Simulation summary

Crystal, Case, Method, Lattice parameter fixed to that of the isolated monolayer [Å]
a 5-layer stack of WS2 in AbA BcB CaC AcA BaB stacking, "sites lettered from the bottom, anions in capitals", r2SCAN+rVV10, 3.173